Calculated properties

Q: What does HSE06 on r2SCAN geometries give for a Zn atom (bonded to 5 O; 3.15 Å from the defect) at interstitial H (charge +1; as a hydroxyl; nearest metals Zn at 2.5 Å, Ga at 2.5 Å, Zn at 2.6 Å, Zn at 2.9 Å and Zn at 3.1 Å) in Ga-Zn-O in the amorphous phase (Ga:Zn at. ratio 1:2) (remark: such values missed their lab check; a learned potential made the glass)?
A: The ⁶⁷Zn C_Q is 16.8 MHz.

Q: What does r2SCAN give for a Zn atom (neighbours O at 1.90, 1.92, 2.00 and 2.13 Å; nearest metal Zn at 2.78 Å; 2.34 Å from the defect) at an O vacancy (charge +2; the missing O was bonded to 1 Ga and 2 Zn; nearest metals Zn at 2.3 Å, Zn at 2.4 Å, Ga at 2.5 Å, Zn at 2.9 Å and Ga at 3.0 Å) in amorphous In-Ga-Zn oxide (In:Ga:Zn = 1:3:6) (remark: such values missed their lab check; a learned potential made the glass; the sign means little, as η is near 1)?
A: The ⁶⁷Zn C_Q is -28.3 MHz and the η (EFG) is 0.99.

Task: estimate the HSE06 on r2SCAN geometries result for a Zn atom (bonded to 4 O; 3.18 Å from the defect) at an O vacancy holding one H (charge +1; as H on metal; the missing O was bonded to 2 In and 2 Zn; nearest metals Zn at 2.0 Å, Zn at 2.0 Å, In at 2.2 Å, In at 2.9 Å and Zn at 3.2 Å) in amorphous In-Zn oxide (In:Zn = 1:5) (remark: such values missed their lab check; a learned potential made the glass).
Answer: ⁶⁷Zn C_Q 16.3 MHz

Q: What does r2SCAN give for a Zn atom (bonded to 5 O; 3.44 Å from the defect) at an O vacancy with one H 3.8 Å away (charge -1; as H on metal; the missing O was bonded to 1 In, 1 Ga and 2 Zn; the metals nearest to the vacant site are Zn at 1.6 Å, In at 1.6 Å, Zn at 2.1 Å, Zn at 2.4 Å and Ga at 2.9 Å) in amorphous In-Ga-Zn oxide (In:Ga:Zn = 1:1:4) (remark: such values missed their lab check; a learned potential made the glass; it may ionize in a larger cell; metals trap two of the electrons, and in HSE06 such forms are almost never as stable as charge +1; the sign means little, as η is near 1)?
A: The ⁶⁷Zn C_Q is 22.3 MHz and the η (EFG) is 0.92.